{"formula": "Al6NbZr", "sg": "Cmmm", "xc": "PBEsol", "electron-phonon resistivity at 300 K [μΩ cm]": 16}
{"formula": "O8Sn2TiV", "sg": "Immm", "xc": "PBEsol", "largest single-site spin moment (m_max) [Bohr magnetons]": 0.822}
{"formula": "strontium bromide", "sg": "P42/mnm", "xc": "DD-r²SCANH", "computed bandgap energy [eV]": 7.3}
{"formula": "ordered Cd0.25Zn0.75Se0.75Te0.25", "sg": "Cm", "xc": "rev-vdW-DF2", "remark": "doubtful: it includes the strain energy of another functional's geometry", "formation energy from the elements [eV atom⁻¹]": -0.5}
{"formula": "B1 cadmium(II) sulfide", "case": "uniaxial [110] strain of +0.5%", "xc": "HSE06", "computed bandgap energy [eV]": 1.2, "observed": "unstrained CdS (phase not stated): band gap = 2.4 eV (bulk macrocrystals)"}
{"formula": "K3TaSeTe3", "sg": "R3m", "xc": "r2SCAN", "softest optical mode frequency at q = 0 (negative if unstable) [cm-1]": 46.54, "relative permittivity ε_r (electronic contribution, averaged over directions)": 4.618, "zero-frequency electronic refractive index (directional average)": 2.149}
{"formula": "AgCuV10", "sg": "C2/m", "xc": "HSE12", "average volume per atom [Å^3/atom]": 13}
{"formula": "AlCu3", "sg": "Pmmm", "xc": "PET-OMAD-S (machine-learned potential)", "remark": "without LO-TO splitting", "highest Γ-point phonon frequency [cm-1]": 312}